Simulation summary

Q: What does MS0 give for the (11-20) facet of hexagonal ZrAgAl (P63/mmc, #194) (9.1 Å thick)?
A: The vacuum work function is 4.29 eV.

Q: What does r2SCAN+rVV10 give for Sb substituting for Ge in Co4Ga3Ge (R3) (1 in 4)?
A: The density of electronic states g(E) within roughly 0.4 eV on either side of the Fermi level is 0.525 states/eV per atom, the DOS spin polarization near E_F is -53.83 %, the net μ_spin per cell is 12.9 μ_B and the highest spin magnetic moment among all atomic sites is 1.148 μ_B.

Q: What does HSE06 give for CaHSBr (P63mc)?
A: The lattice parameter a is 4.354 Å and the unit-cell edge length c is 13.12 Å.

Task: estimate the HSE06 result for He_{i}⁰ in monoclinic Ru5Rh7 (P2/m, #10) (24-site supercell).
Answer: density of electronic states g(E) within roughly 0.4 eV on either side of the Fermi level 0.736 states/eV per atom

Q: What does r²SCAN give for the (001) facet of monoclinic Ag2Zn3Ga2 (C2/m, #12) (19.6 Å thick)?
A: The density of electronic states g(E) within roughly 0.2 eV on either side of the Fermi level is 0.296 states/eV per atom.

Q: What does SevenNet-l3i5 (machine-learned potential) give for the (101) surface of α-TeO2 (P41212) (4.1 Å film)?
A: The specific surface energy is 0.21 J/m².

Q: What does r2SCAN+D3(BJ) give for an ultrathin sheet of matlockite-type BiOCl (2-layer-thick film)?
A: The ionisation energy is 7.73 eV.

Task: estimate the HSE06 result for H_{i}⁰ in tetragonal LaRuRhAs2 (I-4m2, #119) (25-atom simulation cell, with respect to the elemental phases) (remark: doubtful: it includes the strain energy of another functional's geometry).
Answer: defect formation enthalpy ΔH_f 0.40 eV

Task: estimate the PBEsol result for V_{Ni}⁰ (next to 7 Cu, 1 Ni and 4 Pt) in orthorhombic Pt4Ni3Cu9 (Amm2, #38) (32-atom simulation cell, with respect to the elemental phases).
Answer: defect formation enthalpy ΔH_f 1.15 eV

Q: What does r²SCAN give for Cu_{i}⁰ in trigonal BaTlO6I (P312, #149) (27-atom simulation cell, with respect to the elemental phases) (remark: doubtful: a label or description may not fit the structure that was computed)?
A: The defect formation enthalpy ΔH_f is 0.48 eV.

Q: What does HISS give for the (10-10) surface of Sc3RuAl3Sn2 (P-62m) (18.0 Å film)?
A: The theoretical energy gap is 0.00 eV.

Q: What does LDA give for the (11-20) facet of rhombohedral YScSe2 (R3m, #160) (3.8 Å thick) (remark: doubtful: it includes the strain energy of another functional's geometry)?
A: The specific surface energy is 1.00 J/m².